Computed values

DFT-HSE06 predicts that NaKSeO₄ (I4̄) has a volume of 20.8 Å³/atom.
DFT-r2SCAN predicts that Sr₂RuAgN (P4/mmm) has a density of states within about 0.2 eV of the Fermi level of 0.372 states/eV per atom, a Drude plasma energy (mean over directions) of 4.407 eV, a Drude plasma energy (in the basal plane) of 2.318 eV, a Drude plasma energy (along c) of 6.892 eV, a resistivity times mean free path, ρλ (mean over directions) of 17.45 10⁻¹⁶ Ω m² and a resistivity times mean free path, ρλ (in the basal plane) of 53.56 10⁻¹⁶ Ω m².
TASK gives Sr₂CdBi₂ (Cmc2₁) a mean electron effective mass of 0.10 m_e.
DFT-r2SCAN gives TaTi₂W₃ (P4/mmm) a formation energy of 0.06 eV/atom.